Within LDA, a neutral sulfur vacancy in ZrSSe (space group P3m1) (27-atom cell) is found to have a total spin magnetic moment of the cell of 0.000 Bohr magnetons and a largest single-site spin moment (m_max) of 0.000 Bohr magnetons.
Within GGA-PBE, SnSi₃C₂Ge₂ (space group P3m1) is found to have a frequency of the lowest Γ-point optical mode (negative values denote imaginary frequencies) of 61.88 cm^-1.